First-principles data

With DFT-r2SCAN, we obtain for Ru2ZrSn (Fm-3m) a net magnetic moment μ of 0.00 μB per atom. With DFT-HSE06, we obtain for Mg6LuNaS8 (P-3m1, No. 164) a theoretical band gap of 3.77 eV. Calculations on IrLaCa4 (I4/m, No. 87) with DFT-r2SCAN yield a net magnetic moment μ of 0.00 μB per atom. Calculations on the (001) AlAuZn2Te4 surface (I-42m, No. 121) with DFT-r2SCAN yield a surface energy per unit area of 0.36 J/m2. With DFT-r2SCAN, we obtain for MgBiBa2O6 (Fm-3m, No. 225) a root mean square Fermi velocity of 1.43 10⁵ m/s, a plasma frequency ωp along a of 1.52 eV, an unscreened plasma frequency along b of 1.52 eV and a plasma frequency for light polarized along c of 1.52 eV. Calculations on Pt2SiS6 (C2/m, No. 12) with TASK yield a theoretical band gap of 1.62 eV. Calculations on Ba2SrB2O6 (C2/c, No. 15) with r2SCAN0 yield a formation enthalpy of -3.08 eV/atom. Calculations on the (001) Ga2BiO4 surface (I41/amd, No. 141) with DFT-r2SCAN yield a valence band maximum below the vacuum level of 2.87 eV. With DFT-r2SCAN, we obtain for MgGa2O4 (magnesium gallate) (P4122, No. 91) a net magnetic moment μ of 0.00 μB per atom. Calculations on the (120) MoBe3N4 surface (Pmn21, No. 31) with DFT-r2SCAN yield a surface energy per unit area of 1.08 J/m2. Calculations on Ba3MgTa2O9 (P-3m1) (temperature: 300) with Boltzmann equation in PET-MAD, on a structure that the potential relaxed and DFT didn't yield a coherence (tunnelling) conductivity normalised to total κL at 300 K (BTE, MLIP force constants) of 7.05 %, a four-phonon scattering rate normalized to the total rate for heat-carrying phonons at 300 K (BTE with MLP force constants) of 4.7 %, a mean free path above which phonons carry half of the heat at 300 K (Boltzmann transport, machine-learned potential) of 24.0 nm, a lattice thermal conductivity along the a axis at 300 K from the Boltzmann transport equation with a machine learning interatomic potential of 6.46 W/mK, a lattice contribution to the thermal conductivity along b at 300 K (Boltzmann transport, ML interatomic potential) of 6.46 W/mK and a c-axis phonon thermal conductivity κph at T = 300 K (Boltzmann transport equation, MLFF) of 6.10 W/mK. Calculations on B9C7N8 (R3m, No. 160) with DFT-r2SCAN yield a mass density of 2.15 g/cm³, an energy above the lowest-energy combination of other phases of 62 meV atom⁻¹, an energy of cohesion of 7.00 eV/atom and a total DOS at the Fermi energy of 0.08 per eV per atom. With r2SCAN+rVV10, we obtain for Si7Se2 (I-4m2, No. 119) a bulk modulus K of 45 GPa. Calculations on ZnGeP2 (ZGP) (Pna21, No. 33) with DFT-HSE06 yield a net magnetic moment μ of 0.00 μB per atom. Calculations on Li2Na4GeSbS2 (P1, No. 1) with vdW-DF3-opt2 yield a theoretical min. direct gap of 0.88 eV. Calculations on BaCu2O4 (Fmmm) (temperature: 300) with r2SCAN+U yield a κph ∥ c (300 K, BTE, r2SCAN with Hubbard U) of 6.06 W/mK. Calculations on Al5Si3 (Imma, No. 74) with DFT-r2SCAN yield a plasma frequency ωp along a of 6.76 eV, an unscreened plasma frequency along b of 7.41 eV and a plasma frequency for light polarized along c of 0.46 eV. With r2SCAN+rVV10, we obtain for AlPTe4 (P-42c, No. 112) a formation enthalpy of -0.13 eV/atom. Calculations on Pd3ZnO7 (Pnma, No. 62) with DFT-r2SCAN yield a mass density of 6.15 g/cm³, an energy above the lowest-energy combination of other phases of 57 meV atom⁻¹ and an energy of cohesion of 3.71 eV/atom. With DFT-r2SCAN, we obtain for Ga2In7Ni9 (P-62m, No. 189) an electrical resistivity at 300 K of 8.8 uOhm cm. Calculations on Sr4HgMn2O9 (P321) (temperature: 300) with r2SCAN+U (remark: without scattering by spins) yield a largest eigenvalue of κ_lat (r2SCAN+U, phonon BTE, T = 300 K) of 3.07 W/mK, a directionally averaged isotopically pure lattice thermal conductivity κ_lat at 300 K from the Boltzmann transport equation with r²SCAN+U of 2.11 W/mK, an a-axis lattice thermal conductivity κ_lat at 300 K (r2SCAN+U, phonon BTE) of 1.60 W/mK, a lattice contribution to the thermal conductivity along b at 300 K (Peierls–Boltzmann equation, r2SCAN with a Hubbard U correction) of 1.60 W/mK and a κph ∥ c (300 K, BTE, r2SCAN with Hubbard U) of 3.07 W/mK. Calculations on Sn2CuCoTi2 (P-4m2, No. 115) with DFT-r2SCAN yield a theoretical band gap of 0.29 eV. With r2SCAN+rVV10, we obtain for rock-salt MgSe (Fm-3m) a formation enthalpy of -1.47 eV/atom. In experiments on MgSe (Fm-3m), the formation enthalpy is -272 kJ/mol, or -1.41 eV/atom (NaCl type (B1), 298 K). With DFT-r2SCAN, we obtain for Sr2K5O2 (I-42m, No. 121) a net magnetic moment μ of 0.00 μB per atom. With DFT-HSE06, we obtain for MoMg3N4 (P-43m, No. 215) a theoretical min. direct gap of 3.92 eV and a theoretical band-gap energy (incl. SOC) of 3.60 eV. Calculations on ZrSnO4 (P2/c) with DFT-HSE06 yield a theoretical min. direct gap of 5.42 eV and a theoretical band-gap energy (incl. SOC) of 5.25 eV. With DFT-r2SCAN, we obtain for GaN (P42/mnm) a lattice thermal conductivity along the most conductive direction at 300 K (BTE, r2SCAN) of 199.01 W/mK. With DFT-HSE06, we obtain for Ni10Ge3O16 (R-3m, No. 166) (temperature: 300) a Γ_4ph/Γ_total of heat-carrying modes (300 K, BTE, HSE06) of 3.1 % and a phonon mean-free-path at a normalised accumulated thermal conductivity of 0.5 at 300 K (Peierls–Boltzmann equation, HSE06) of 107.0 nm. Calculations on the (001) surface of Pd7Te3 (C2/m) with DFT-r2SCAN yield a surface energy per unit area of 0.62 J/m2. With DFT-HSE06, we obtain for MoO2 (P63/mmc) a theoretical min. direct gap of 2.20 eV. With r2SCAN+rVV10, we obtain for LiPo4Te3 (Pm-3m, No. 221) a formation enthalpy of -0.20 eV/atom. With DFT-r2SCAN, we obtain for the (20-1) Zr4ScLi2Se8 surface (C2/m, No. 12) a surface energy per unit area of 0.51 J/m2.